Calculated properties

Calculations on Sc(Me-amd)3 adsorbed on Al/Sc-terminated Al3Sc(111) precovered with 2.0 Me-amd per nm² (2.03 nm² cell, Me-amd: N,N'-dimethylacetamidinate) with rev-vdW-DF2 yield a longest Sc-N bond length within the adsorbate of 2.22 Å, a longest C-N bond length within the adsorbate of 1.45 Å, a longest Sc-C bond length within the adsorbate of 2.63 Å and a C-C bond length within the adsorbate of 1.51 Å.